First-principles data

| Crystal | Space group | Method | Density of electronic states at εF [per eV per atom] |
|---|---|---|---|
| Sc3Hf4Zr2 | P-1 | r²SCAN | 0.80 |